{"compound": "CdZn5S4Se2", "space_group": "P3m1", "system": "+1.6% uniaxial strain along [1-100]", "method": "MACE-MPA-0+D3(BJ) (machine-learned potential)", "strain energy E_s [meV atom⁻¹]": 1.218, "uniaxial stress (+ tensile, − compressive) [GPa]": 1.135}
{"compound": "In4Al4As7Sb", "space_group": "Pm", "system": "+1% biaxial strain in the (001) plane", "method": "DFT-PBE", "strain energy E_s [meV atom⁻¹]": 1.395, "mean in-plane stress (negative in compression) [GPa]": 0.811}
{"compound": "stishovite (SiO2)", "space_group": "P42/mnm", "system": "+1.5% shear strain between [110] and [001]", "method": "non-SCC DFTB (tight binding)", "strain energy E_s [meV atom⁻¹]": 1.479, "shear stress σ_s [GPa]": 4.226}
{"compound": "Si2GeO6", "space_group": "C222", "system": "-0.8% biaxial strain in the (001) plane", "method": "PET-OMAD-S (machine-learned potential)", "strain energy E_s [meV atom⁻¹]": 0.643, "mean in-plane stress (negative in compression) [GPa]": -0.865}
{"compound": "TiNiGeSi", "space_group": "Pmn21", "system": "+6.75% shear strain between [001] and [100]", "method": "PET-OMAD-S (machine-learned potential)", "strain energy E_s [meV atom⁻¹]": 7.845, "shear stress σ_s [GPa]": 2.881}
{"compound": "GeSb2SeTe3", "system": "two-dimensional crystal, +3.6% uniaxial strain in its plane, at right angles to a shortest lattice vector", "method": "DFT-PBE", "strain energy E_s [meV atom⁻¹]": 6.389, "uniaxial stress (tension positive) [N/m]": 2.560}
{"compound": "Ba2BiSbO6", "space_group": "R-3", "system": "+0.8% biaxial strain in the (10-10) plane", "method": "DFT-PBEsol", "strain energy E_s [meV atom⁻¹]": -0.135, "mean in-plane stress (negative in compression) [GPa]": 0.631}
{"compound": "InGa2N3", "space_group": "Cm", "system": "-1% biaxial strain in the (001) plane", "method": "GFN1-xTB (tight binding)", "strain energy E_s [meV atom⁻¹]": 1.281, "mean in-plane stress (negative in compression) [GPa]": -1.482}